Computed values

Calculations on CsLiTeBr4Cl2 [C2] with HSE06 yield a min. Cs–1NN distance of 3.464 Å and a maximum first-shell bond length around cesium of 3.712 Å. With HSE06, we obtain for Bi4HgZnRb4Cs4 [C2/m, no. 12] a min. Cs–1NN distance of 3.872 Å and a maximum first-shell bond length around cesium of 4.549 Å.